Q: What does DFT-PBE give for O6SbSn2V (Amm2) (remark: doubtful)?
A: The hole mass (harmonic mean over directions) is 0.551 m_e.

Q: What does WC give for Ga2InN4Y (Cm)?
A: The hole mass (harmonic mean over directions) is 0.585 m_e.